Simulation summary

Task: estimate the DFT (r2SCAN) result for the (001) surface of Cs3HF2 in Immm (6.4 Å film).
Answer: EA 0.3 eV

Task: estimate the DFT (r2SCAN) result for a neutral N-site vacancy in TaN (tantalum nitride) in P-3m1, #164 (36-atom simulation cell).
Answer: N(E) within ~0.4 eV of EF 0.331 states/eV per atom

Q: What does WC give for a sheet of W2MoTeS3Se2?
A: The CBM effective mass is 0.46 m₀.

Q: What does DFT-PBE give for InGaPAs in R3m?
A: The volume per atom is 25 Å3/atom.